Simulation summary

| Crystal | Symmetry | System | Method | Result |
|---|---|---|---|---|
| HfTa2Si6 | C222 | - | DFT-PBE | D(E) averaged from about 0.2 eV below to about 0.2 eV above EF 0.214 states/eV per atom |
| WGeSi | Cmmm | +2.4% biaxial strain in the (001) plane | DFT-PBEsol | D(E) averaged from about 0.2 eV below to about 0.2 eV above EF 0.241 states/eV per atom |
| Ag1 Co1 | P3m1 | no spin | rSCAN | D(E) averaged from about 0.2 eV below to about 0.2 eV above EF 1.679 states/eV per atom; average Fermi velocity 1.837 10⁵ m/s |
| Al1 As2 Co2 Cu2 Ga1 | Pm | +2.4% biaxial strain in the (100) plane, other dimensions held | DFT-r2SCAN | D(E) averaged from about 0.2 eV below to about 0.2 eV above EF 0.403 states/eV per atom |
| CsSc2P2 | I4/mmm | - | DFT-PBE | D(E) averaged from about 0.2 eV below to about 0.2 eV above EF 0.648 states/eV per atom |
| Pb1 Si5 Sn2 | Cmm2 | -1% biaxial strain in the (001) plane | DFT-PBEsol | D(E) averaged from about 0.2 eV below to about 0.2 eV above EF 0.104 states/eV per atom; energy difference ΔE with respect to the unstrained lattice 1.697 meV per atom; average in-plane normal stress (+ tensile, − compressive) -1.026 GPa |
| Sn1 Te4 Zr1 | - | nanosheet | DFT-PBE | D(E) averaged from about 0.2 eV below to about 0.2 eV above EF 0.343 states/eV per atom; average in-plane Young's modulus of the sheet 29.89 N/m |
| Lu | P63/mmc | at 4 GPa | vdW-DF2 | D(E) averaged from about 0.2 eV below to about 0.2 eV above EF 1.678 states/eV per atom |
| C3 Ge2 Pb1 Si4 | P3m1 | - | DFT-PBE | D(E) averaged from about 0.2 eV below to about 0.2 eV above EF 0.169 states/eV per atom |
| Cr1 Fe1 Ni1 Zn1 | P4mm | - | DFT-r2SCAN | D(E) averaged from about 0.2 eV below to about 0.2 eV above EF 0.668 states/eV per atom; average Fermi velocity 2.830 10⁵ m/s; degree of spin polarisation around EF -39.57 %; largest single-site spin moment (m_max) 3.299 Bohr magnetons |
| PtAu | P-6m2 | +1% uniaxial strain along [0001], other dimensions held | MS2 | D(E) averaged from about 0.2 eV below to about 0.2 eV above EF 0.502 states/eV per atom; average Fermi velocity 7.396 10⁵ m/s; energy difference ΔE with respect to the unstrained lattice 1.552 meV per atom; applied uniaxial stress (σ > 0 for tension) 2.993 GPa |
| Co2 Mn1 Pd5 | Pm | - | DFT-PBEsol | D(E) averaged from about 0.2 eV below to about 0.2 eV above EF 0.992 states/eV per atom; degree of spin polarisation around EF -56.01 %; largest single-site spin moment (m_max) 3.628 Bohr magnetons |